First-principles data

HSE06 predicts that a sheet of ZnO has an ionization energy of 5.23 eV.
MS2 predicts that a 2D form of ZrSSe has an ionization energy of 6.10 eV.
PBE predicts that a 2D form of Bi2PbSe4 (uniaxially strained in-plane by +3%, normal to a shortest lattice vector) has an ionization energy of 5.94 eV.
HSE03 predicts that a 2D form of Bi2Te3 has an ionization energy of 5.64 eV.
PBEsol predicts that a 2D form of PtSnSe4 (constrained to the SnPtS4 lattice) has an ionization energy of 5.07 eV.
LDA gives a sheet of MgO an ionization energy of 4.98 eV.
PBE gives a 2D form of BiSbSe3 (uniaxial strain of +2% parallel to the shortest primitive vector, no Poisson relaxation) an ionization energy of 5.73 eV.
PBE predicts that a sheet of TiSnS4 (+1.2% biaxial strain in its plane) has an ionization energy of 6.52 eV.